First-principles data

1. Tl2GeSe3 (P-1), +0.75% biaxial strain in the (001) plane: DFT (PBEsol) conduction-band effective mass 0.49 m₀
2. K2TeCl4I2 (I4/m): r2SCAN meta-GGA conduction-band effective mass 0.72 m₀
3. BrI (Cmcm, #63), -3% biaxial strain in the (001) plane, other dimensions held: DFT-LDA conduction-band effective mass 0.77 m₀
4. C6H8I2N2Ni (P2/c, #13): DFT-LDA conduction-band effective mass 1.85 m₀
5. C6H8As2 (P21/c, #14), at 8 GPa: HSE06+D3(BJ) conduction-band effective mass 0.59 m₀
6. ScB4P5 (I-4, #82): r2SCAN meta-GGA conduction-band effective mass 0.60 m₀
7. BaZrN2 (P4/nmm): r2SCAN meta-GGA conduction-band effective mass 0.32 m₀
8. Sn3PtS7Te (R3m): DFT (PBEsol) conduction-band effective mass 0.83 m₀
9. WTe2 (P-6m2), -1.5% biaxial strain in the (0001) plane: r²SCAN+rVV10 conduction-band effective mass 0.44 m₀
10. CsYS2 (R-3m): r2SCAN meta-GGA conduction-band effective mass 0.48 m₀
11. NaLuAg2Cl6 (R3, #146), at 6 GPa: HLE17 conduction-band effective mass 0.56 m₀
12. strontium nitride iodide (R-3m, #166): mBJ conduction-band effective mass 0.56 m₀
13. CsBrF2 (P63/mmc, #194): DFT (PBEsol) conduction-band effective mass 1.16 m₀
14. Rb2ZnHgF6 (Fm-3m, #225): DFT (PBEsol) conduction-band effective mass 0.41 m₀
15. Cu4Al2InBS8 (C2, #5), +1% biaxial strain in the (001) plane, other dimensions held: DFT (PBEsol) conduction-band effective mass 0.19 m₀
16. Ba2SnTe3 (C2/c, #15), at 4.5 GPa: DFT (PBEsol) (remark: doubtful) conduction-band effective mass 0.45 m₀